Formula	Case	Theory	Maximum restoring force on Al(OH) [eV/Å]	Δz(Al(OH)) at peak force [Å]	Emission angle θ with respect to the surface normal as the Al(OH) comes clear [degrees]	Parallel kinetic energy E∥ of Al(OH) on clearing the surface [eV]	Internal (rotational + vibrational) kinetic energy of the ejected Al(OH) as it comes clear [eV]	Slab kinetic energy as Al(OH) clears the surface [eV]
AlN(101̄0) with one OH on each top Al and one H on each top N	recoil ejection of Al(OH) from the surface, kick along the outward normal to the group Al(OH) as a whole, which has 3 Al-N bonds to the surface and whose Al lies 2.16 Å below the highest atom, 0.93 nm² cell at 0 K, one trajectory after a recoil of 15.55 eV	r2SCAN molecular dynamics	6.62	0.960	42	0.76	0.06	2.95